In2GeSiO7 (space group No. 8), neutral V_O defect (site 5 of 5), 33-atom cell by PBEsol => average outward relaxation of the first-neighbor shell around the defect -0.147 Å, max. displacement of host atoms 0.200 Å
VTaC2 (space group No. 123), (110) surface, 6.5 Å film by PBE => mean NN distance 2.097 Å, film thickness (nucleus to nucleus) 4.493 Å, closest atom–atom distance 1.979 Å
Sb4S3Te3, Br substituting for S (5-fold site) in a sheet, 1 in 6 by HSE06 (remark: doubtful) => work function 4.13 eV
Ge3SSeTe (space group No. 8), Bi_Ge defect (next to 3 Se and 3 Te), under -1.5% of biaxial strain in the (11-20) plane, 1 in 12 by PBE => computed electronic gap between occupied and empty levels 0.000 eV, computed largest gap near E_F 0.215 eV
Mn3Sn (space group P63/mmc), (0001) surface, 8.5 Å film by PBEsol => magnetic moment 1.62 μ_B/atom
TiSn3S8 (space group No. 166) by PET-OMat-S (machine-learned potential) => formation energy per atom -0.56 eV per atom
GaAlO3 (space group No. 148), (10-11) surface, 4.0 Å film by HSE06@PBE => IP 7.51 eV
GeSiN2O (space group No. 8), (010) surface, 9.0 Å film by PBEsol => EA 4.88 eV
Cu2Sb-type MnAlGe (space group P4/nmm), (100) surface, 7.7 Å film by LDA (remark: doubtful: it includes the strain energy of another functional's geometry) => surface energy γ 1.74 J/m^2
TiMoSi2 (space group P-6m2) by PET-OMat-S (machine-learned potential) => cell volume per atom 15.0 Å³/atom
α-CuInSe2, (110) surface, 8.2 Å film by PBE+D3 => EA 4.32 eV [lab value: CuInSe2 (chalcopyrite, I-42d): electron affinity 4.58 eV (300 K)]
galena (PbS) (space group Fm-3m), (110) surface, 12.5 Å film by PBE => IP 4.45 eV [lab value: PbS (Fm-3m): ionisation energy 5 eV (photoemission threshold)]